crystal, space group, theory, static dielectric constant, experimental value
tetragonal HfO2, -, DFT-PBE, 135, HfO2 (phase not stated): static permittivity = 21 (approximate value)
AlInO3, "P63/mmc, hexagonal", DFT-PBE, 11, -